r2SCAN meta-GGA run on IrRh6In (space group P4/mmm, tetragonal) finished: elastic tensor component C44 = 142.3 GPa, ν_VRH = 0.281, longitudinal acoustic velocity (polycrystalline average) = 5.647 km s⁻¹, isotropic aggregate VS = 3.115 km s⁻¹, Debye characteristic temperature from elastic data = 424.3 K
DFT (PBEsol) run on VMo3 (space group Fm-3m, cubic) finished: elastic tensor component C44 = 92.81 GPa, ν_VRH = 0.311, longitudinal acoustic velocity (polycrystalline average) = 6.563 km s⁻¹, isotropic aggregate VS = 3.438 km s⁻¹, Debye characteristic temperature from elastic data = 467.3 K
PET-OMat-S (machine-learned potential) run on Hf3Mn4Al (space group R-3m, rhombohedral) finished: elastic tensor component C44 = 70.29 GPa, ν_VRH = 0.292, longitudinal acoustic velocity (polycrystalline average) = 4.654 km s⁻¹, isotropic aggregate VS = 2.522 km s⁻¹, Debye characteristic temperature from elastic data = 339.0 K
MACE-MPA-0 (machine-learned potential) run on Ta2CrGe3C6 (space group P3m1, trigonal), on the lattice of Ta2TiGe3C6 finished: elastic tensor component C44 = 44.54 GPa, ν_VRH = 0.312, longitudinal acoustic velocity (polycrystalline average) = 5.487 km s⁻¹, isotropic aggregate VS = 2.867 km s⁻¹, Debye characteristic temperature from elastic data = 406.8 K
r²SCAN+D3(BJ) run on BaPbBr (space group R-3m, rhombohedral) finished: elastic tensor component C44 = 20.63 GPa, ν_VRH = 0.316
SevenNet-0 (machine-learned potential) run on LiScBi2O6 (space group R3, rhombohedral) finished: elastic tensor component C44 = 39.66 GPa, ν_VRH = 0.261, longitudinal acoustic velocity (polycrystalline average) = 3.900 km s⁻¹, isotropic aggregate VS = 2.217 km s⁻¹, Debye characteristic temperature from elastic data = 304.8 K
MACE-MPA-0 (machine-learned potential) run on Ti3RuZn2 (space group P4/mmm, tetragonal) finished: elastic tensor component C44 = 82.11 GPa, ν_VRH = 0.295, longitudinal acoustic velocity (polycrystalline average) = 5.667 km s⁻¹, isotropic aggregate VS = 3.058 km s⁻¹, Debye characteristic temperature from elastic data = 410.3 K
PET-OMat-S (machine-learned potential) run on MgPt5Sn (space group P4/mmm, tetragonal) finished: elastic tensor component C44 = 68.87 GPa, ν_VRH = 0.332, longitudinal acoustic velocity (polycrystalline average) = 3.982 km s⁻¹, isotropic aggregate VS = 1.999 km s⁻¹, Debye characteristic temperature from elastic data = 257.5 K
EAM (force field) run on WPt4Ag3 (space group I4/mmm, tetragonal) finished: elastic tensor component C44 = 56.81 GPa, ν_VRH = 0.385, longitudinal acoustic velocity (polycrystalline average) = 3.640 km s⁻¹, isotropic aggregate VS = 1.575 km s⁻¹, Debye characteristic temperature from elastic data = 211.3 K
MACE-MPA-0 (machine-learned potential) run on LuYAsSb (space group R3m, rhombohedral) finished: elastic tensor component C44 = 56.75 GPa, ν_VRH = 0.246, longitudinal acoustic velocity (polycrystalline average) = 4.159 km s⁻¹, isotropic aggregate VS = 2.415 km s⁻¹, Debye characteristic temperature from elastic data = 267.7 K
EAM (force field) run on AgPtAu6 (space group I4/mmm, tetragonal) finished: elastic tensor component C44 = 47.96 GPa, ν_VRH = 0.413, longitudinal acoustic velocity (polycrystalline average) = 3.348 km s⁻¹, isotropic aggregate VS = 1.290 km s⁻¹, Debye characteristic temperature from elastic data = 170.8 K
MACE-MPA-0 (machine-learned potential) run on VWMn4 (space group P-3m1, trigonal), on the lattice of NbWMn4 finished: elastic tensor component C44 = 71.68 GPa, ν_VRH = 0.300, longitudinal acoustic velocity (polycrystalline average) = 5.098 km s⁻¹, isotropic aggregate VS = 2.726 km s⁻¹, Debye characteristic temperature from elastic data = 387.2 K
SevenNet-0 (machine-learned potential) run on Cs2NaNbOH5 (space group I4mm, tetragonal) finished: elastic tensor component C44 = 8.39 GPa, ν_VRH = 0.285, longitudinal acoustic velocity (polycrystalline average) = 2.415 km s⁻¹, isotropic aggregate VS = 1.323 km s⁻¹, Debye characteristic temperature from elastic data = 161.0 K
PET-OMat-S (machine-learned potential) run on Fe3Al2Sn (space group P-3m1, trigonal) finished: elastic tensor component C44 = 73.54 GPa, ν_VRH = 0.281, longitudinal acoustic velocity (polycrystalline average) = 5.997 km s⁻¹, isotropic aggregate VS = 3.312 km s⁻¹, Debye characteristic temperature from elastic data = 467.7 K
SevenNet-l3i5 (machine-learned potential) run on GdLi2Au3 (space group P4/mmm, tetragonal) finished: elastic tensor component C44 = 27.34 GPa, ν_VRH = 0.350, longitudinal acoustic velocity (polycrystalline average) = 2.735 km s⁻¹, isotropic aggregate VS = 1.312 km s⁻¹, Debye characteristic temperature from elastic data = 165.0 K
PET-OMat-S (machine-learned potential) run on Pb2MgSn2Te5 (space group R-3m, rhombohedral) finished: elastic tensor component C44 = 27.96 GPa, ν_VRH = 0.295, longitudinal acoustic velocity (polycrystalline average) = 3.075 km s⁻¹, isotropic aggregate VS = 1.657 km s⁻¹, Debye characteristic temperature from elastic data = 172.2 K
SevenNet-0 (machine-learned potential) run on MnFe6Ge (space group P-6m2, hexagonal) finished: elastic tensor component C44 = 44.31 GPa, ν_VRH = 0.338, longitudinal acoustic velocity (polycrystalline average) = 4.358 km s⁻¹, isotropic aggregate VS = 2.155 km s⁻¹, Debye characteristic temperature from elastic data = 319.9 K
MACE-MPA-0 (machine-learned potential) run on Mg2AuAlTe4 (space group I-42m, tetragonal) finished: elastic tensor component C44 = 16.03 GPa, ν_VRH = 0.368, longitudinal acoustic velocity (polycrystalline average) = 3.363 km s⁻¹, isotropic aggregate VS = 1.537 km s⁻¹, Debye characteristic temperature from elastic data = 161.2 K
PET-OMat-S (machine-learned potential) run on La2Ir3CuZn4 (space group P-4m2, tetragonal) finished: elastic tensor component C44 = 21.44 GPa, ν_VRH = 0.401, longitudinal acoustic velocity (polycrystalline average) = 3.638 km s⁻¹, isotropic aggregate VS = 1.479 km s⁻¹, Debye characteristic temperature from elastic data = 187.3 K
HISS run on HfAgSi2 (space group P4/nmm, tetragonal), on the lattice of HfCuSi2 finished: elastic tensor component C44 = 117.8 GPa, ν_VRH = 0.270, longitudinal acoustic velocity (polycrystalline average) = 6.014 km s⁻¹, isotropic aggregate VS = 3.378 km s⁻¹, Debye characteristic temperature from elastic data = 453.6 K
PET-MAD-S 1.6 (machine-learned potential) run on Mg5Lu (space group P4/mmm, tetragonal) finished: elastic tensor component C44 = 44.52 GPa, ν_VRH = 0.304, longitudinal acoustic velocity (polycrystalline average) = 4.303 km s⁻¹, isotropic aggregate VS = 2.284 km s⁻¹, Debye characteristic temperature from elastic data = 264.8 K
MACE-MPA-0 (machine-learned potential) run on ErAsO4 (space group I41/a) finished: elastic tensor component C44 = 56.80 GPa, ν_VRH = 0.310, longitudinal acoustic velocity (polycrystalline average) = 5.662 km s⁻¹, isotropic aggregate VS = 2.974 km s⁻¹, Debye characteristic temperature from elastic data = 433.9 K
PET-OMAD-S (machine-learned potential) run on Hf2BiN (space group R3m, rhombohedral) finished: elastic tensor component C44 = 48.66 GPa, ν_VRH = 0.347, longitudinal acoustic velocity (polycrystalline average) = 3.715 km s⁻¹, isotropic aggregate VS = 1.798 km s⁻¹, Debye characteristic temperature from elastic data = 232.6 K
MACE-MPA-0 (machine-learned potential) run on LuPt3Ge (space group P4mm, tetragonal) finished: elastic tensor component C44 = 6.45 GPa, ν_VRH = 0.364, longitudinal acoustic velocity (polycrystalline average) = 2.637 km s⁻¹, isotropic aggregate VS = 1.218 km s⁻¹, Debye characteristic temperature from elastic data = 153.2 K